Simulation summary

Within GFN1-xTB (tight binding), InGaN2 (P3m1) (+1% biaxial strain in the (0001) plane) is found to have a strain energy of 1.528 meV/atom and a mean in-plane stress (negative in compression) of 1.579 GPa.
MgS (P63mc) (+2% biaxial strain in the (0001) plane, other dimensions held) was studied in PET-OMat-S (machine-learned potential), where its strain energy equals 7.116 meV/atom and its mean in-plane stress (negative in compression) equals 2.354 GPa.
Within DFT-PBEsol, Co3NiSi4 (R3) (uniaxially strained by -4.5% along [1-100]) (remark: doubtful) is found to have a strain energy of 23.34 meV/atom.
14H-SiC (uniaxially strained by +0.8% along [11-20]) was studied in DFT-PBEsol, where its strain energy equals 0.925 meV/atom and its σ_uniaxial (tensile > 0) equals 3.626 GPa.
Within GFN1-xTB (tight binding), Ga3AlN4 (Pm) (+4.5% shear deformation between [010] and [001]) is found to have a strain energy of 4.402 meV/atom and a shear stress component of 2.445 GPa.
A 2D form of Bi2Te3 (biaxial strain ε_∥ = -0.5%) was studied in DFT-PBE, where its strain energy equals 0.388 meV/atom and its average in-plane stress (tensile positive) equals -0.341 N/m.
Within SevenNet-0 (machine-learned potential), BaHfNi4Al6 (P6/mmm) (ε_biax = +2.4% in the (0001) plane) is found to have a strain energy of 10.26 meV/atom and a mean in-plane stress (negative in compression) of 3.906 GPa.
LuGaO3 (P63/mmc) ((0001) plane strained biaxially by +1%, remaining dimensions unchanged) was studied in PET-OMAD-S (machine-learned potential), where its strain energy equals 2.856 meV/atom and its mean in-plane stress (negative in compression) equals 3.561 GPa.
Ag2Cu2Al3 (I4mm) (ε_biax = +0.5% in the (001) plane) was studied in SevenNet-l3i5 (machine-learned potential) (remark: doubtful: it relaxed to a cell whose proportions differ from the given one's by over 8%), where its strain energy equals 0.095 meV/atom and its mean in-plane stress (negative in compression) equals 0.230 GPa.
Within revPBE, NaLiTaNbO6 (R3) (ε_biax = +3% in the (11-20) plane) is found to have a strain energy of 11.18 meV/atom and a mean in-plane stress (negative in compression) of 4.391 GPa.
Zn2STe (P3m1) (ε_biax = -2.25% in the (11-20) plane) was studied in DFT (LDA), where its strain energy equals 8.807 meV/atom and its mean in-plane stress (negative in compression) equals -2.705 GPa.
Within PET-OMat-S (machine-learned potential), hexagonal NiSe (P63/mmc) (ε_biax = +2% in the (0001) plane) is found to have a strain energy of 6.179 meV/atom and a mean in-plane stress (negative in compression) of 3.135 GPa.
SnGe3O8 (P2) (-1% uniaxial strain along [001]) was studied in optB88-vdW, where its strain energy equals 0.866 meV/atom and its σ_uniaxial (tensile > 0) equals -2.772 GPa.
Within DFT-PBEsol, Sb2O5 (P21/c) (+1.6% biaxial strain in the (100) plane) is found to have a strain energy of 5.119 meV/atom and a mean in-plane stress (negative in compression) of 4.392 GPa.
Within PET-OMat-S+D3(BJ) (machine-learned potential), Hf2ZrSe6 (P-3m1) (+2.4% biaxial strain in the (0001) plane) is found to have a strain energy of 11.54 meV/atom and a mean in-plane stress (negative in compression) of 3.041 GPa.
Within DFT-PBE, rock-salt LiCl (Fm-3m) (-1% biaxial strain in the (001) plane) is found to have a strain energy of 0.685 meV/atom and a mean in-plane stress (negative in compression) of -0.651 GPa.
Ba2CoMoO6 (Fm-3m) (-1% biaxial strain in the (001) plane) was studied in DFT-r2SCAN (remark: doubtful: the cells may differ in a second way, such as a distortion that only some of them made, so their differences needn't come from the stated change), where its strain energy equals -17.69 meV/atom, its mean in-plane stress (negative in compression) equals -0.212 GPa and its density of states within about 0.2 eV of the Fermi energy equals 0.196 states/eV per atom.
CdZnSeS (Pmm2) (ε_biax = -1% in the (001) plane) was studied in PBE+D4, where its strain energy equals 0.913 meV/atom and its mean in-plane stress (negative in compression) equals -0.596 GPa.
Within DFT-PBE, a sheet of WS2 (+2% biaxial strain in its plane) (remark: doubtful) is found to have a strain energy of 10.85 meV/atom.
In2AlPSb2 (Cm) ((001) plane strained biaxially by +1.6%, remaining dimensions unchanged) was studied in optB88-vdW, where its strain energy equals 5.135 meV/atom and its mean in-plane stress (negative in compression) equals 1.613 GPa.
BaNiS2 (P4/nmm) (uniaxially strained by +2% along [110]) was studied in DFT-PBEsol, where its strain energy equals 3.424 meV/atom and its σ_uniaxial (tensile > 0) equals 2.725 GPa.
LaBiAl2O6 (P42/mcm) (uniaxially strained by +1.5% along [100]) was studied in PET-OMat-S+D3(BJ) (machine-learned potential), where its strain energy equals 2.191 meV/atom and its σ_uniaxial (tensile > 0) equals 4.256 GPa.
Within PET-OMat-S+D3(BJ) (machine-learned potential), Se (P3121) (+1.5% shear strain between [11-20] and [1-100]) is found to have a strain energy of 0.201 meV/atom and a shear stress component of 0.175 GPa.
Within CHGNet 0.3.0 (machine-learned potential), Ta2GeTe (Imm2) (-3% biaxial strain in the (010) plane) (remark: doubtful: it relaxed to a cell whose proportions differ from the given one's by over 8%) is found to have a strain energy of 9.041 meV/atom and a mean in-plane stress (negative in compression) of -2.003 GPa.